Computed values

C13H18O6 [C2]
functional: r2SCAN+rVV10
valence-band separation E_v1 − E_v2: 0.40 eV

Fe5Rh4Pd [P4/mmm]
functional: r2SCAN
average Bader volume of Fe: 10.4 Å3
average Bader volume of Rh: 16.6 Å3
average Bader volume of Pd: 16.7 Å3

YCuSc4S8 [R3m]
functional: r2SCAN
ab-plane effective electron mass: 0.73 m_0
c-axis electron effective mass: 0.76 m_0

Hf6MnZn5 [Immm]
functional: r2SCAN
unscreened Drude plasma energy: 2.36 eV
minimum unscreened ħω_p over polarizations: 2.05 eV
energy of the lowest plasmon mode: 16.28 eV
solar absorptance at zero transmittance: 45 %
visible transmittance T_vis at a film thickness of 10 nm: 17 %
bandwidth of hyperbolic dispersion: 0.00 eV

Pt2GeSi [P21/m]
functional: r2SCAN
abs. cross section per particle volume (small sphere in water, 400–700 nm): 11 μm²/μm³
abs. cross section per particle volume (small sphere in water, 700–1350 nm): 7.2 μm²/μm³

LaRuH5 [Immm]
functional: r2SCAN shifted to the HSE06 gap
RI at 589 nm (along a): 2.81
refractive index at 589 nm for light polarized along b: 3.15
refractive index for 589 nm light polarised parallel to the c-axis: 2.82

Ag2AuPSe4 [I-4]
functional: r2SCAN+rVV10
crystal density: 6.44 g/cm³

Ba2MgGa [R3m]
functional: r2SCAN+rVV10
mean Bader effective charge Q_B of Ba: 0.83 e
mean Bader effective charge Q_B of Mg: 0.91 e
mean Bader effective charge Q_B of Ga: -2.57 e

Ba7Ca2Mn3V2O20 [R-3m]
functional: r2SCAN+U
formation energy from the elements: -2.9 eV atom⁻¹

CuGa8 [I4/mmm]
functional: r2SCAN
average Bader volume of Cu: 14.3 Å3
average Bader volume of Ga: 17.0 Å3

Y2CrN4 [P21/m]
functional: r2SCAN
effective electron mass in the b direction: 1.1 m_0
electron effective mass m_e* at 3° from c: 1.5 m_0
electron effective mass at 3° from the normal to the bc plane: 4.7 m_0

IBrCl5 [C2]
functional: r2SCAN+rVV10
shortest I–Cl bond length: 2.35 Å
shortest Br–Cl bond length: 2.39 Å

MnPd5Au6 [Cmmm]
functional: r2SCAN
magnetic polarization J: 0.30 T
spin polarization at E_F: -7 %

Zr2Au3Ga [Fmmm]
functional: r2SCAN
real dielectric function ε_1(633 nm): -3.4
imaginary part of the dielectric constant at a wavelength of 633 nm: 24

Gd2CrSbO7 [Imma]
functional: r2SCAN+U shifted to the HSE06 gap
direct absorption onset at α = 1 μm⁻¹: 4.44 eV
theoretical excess of the optical onset over the energy gap: 1.10 eV
direct absorption onset at α = 10 μm⁻¹: 5.53 eV
α at 589 nm (direct transitions only): 0.00 per μm
ideal solar cell efficiency for a 0.5 μm thick absorber with direct absorption only: 0.0 %

BiMg2O2(PO4) [Cmcm]
functional: r2SCAN shifted to the HSE06 gap + SOC
direct absorption onset at α = 1 μm⁻¹: 4.62 eV
theoretical excess of the optical onset over the energy gap: 0.01 eV
direct absorption onset at α = 10 μm⁻¹: 4.88 eV
α at 589 nm (direct transitions only): 0.00 per μm
ideal solar cell efficiency for a 0.5 μm thick absorber with direct absorption only: 0.0 %

La3Ru2Sn2 [Immm]
functional: r2SCAN
Drude plasma frequency: 2.21 eV
RMS Fermi velocity: 2.72 ×10⁵ m/s
ρ_0λ product: 29.9 ×10⁻¹⁶ Ω m²
ω_p,min: 1.77 eV
ω_p,max: 2.54 eV
best-axis ρλ: 24.0 ×10⁻¹⁶ Ω m²

Y4ZnGe3 [Pmm2]
functional: r2SCAN
elastic shear modulus: 53.8 GPa
Young's modulus of elasticity: 132 GPa
negative ratio of transverse to axial strain: 0.22
crystal density: 5.75 g/cm³
incompressibility K: 79.5 GPa
A_U: 0.47

LaAg4 [I4/mmm]
functional: r2SCAN
NN Ag–Ag separation: 2.65 Å
shortest La–Ag bond length: 3.18 Å

CrRhPt2 [I4/mmm]
functional: r2SCAN
abs. cross section per particle volume (small sphere in water, 400–700 nm): 11 μm²/μm³
abs. cross section per particle volume (small sphere in water, 700–1350 nm): 2.8 μm²/μm³

InCr3Te3 [P63/m]
functional: r2SCAN
electron effective mass m_n* (density of states): 0.86 m_0
effective density of states at the conduction band edge at 300 K: 2e+19 cm⁻³
ΔE to next CB (same spin): 0.00 eV
hole effective mass m_p*: 2.6 m_0
density of states effective mass of holes: 6.0 m_0
effective valence band density of states (300 K): 3.6e+20 cm⁻³

Ti2NbSe6 [C2/m]
functional: r2SCAN+rVV10
theoretical E_g: 0.0 eV

Sc3CrS6 [R-3]
functional: r2SCAN
C15: -2.8 GPa

C20H20N2NiO10 [P-1]
functional: r2SCAN+rVV10
electron effective mass m_n* (density of states): 4.6 m_0
effective density of states at the conduction band edge at 300 K: 2.5e+20 cm⁻³
ΔE to next CB (same spin): 0.30 eV
energy distance to the bottom of the conduction band of opposite spin: 0.03 eV
hole effective mass m_p*: 18 m_0
density of states effective mass of holes: 8.5 m_0